First-principles data

PET-OMat-S (machine-learned potential) predicts that Ta4MnNb5Ni2 in C2/m has a heat of formation of 0.0 eV/atom. SevenNet-0 (machine-learned potential) gives HfZrTiNi4As3P in Pm a heat of formation of -0.8 eV/atom. r²SCAN+D3(BJ) predicts that a sheet of Ta2CSeTe in P3m1 (1 layer) has a heat of formation of -0.7 eV/atom. DFT-LDA gives wurtz-stannite Ag2ZnSiS4 (remark: doubtful: it includes the strain energy of another functional's geometry) a heat of formation of -0.5 eV/atom.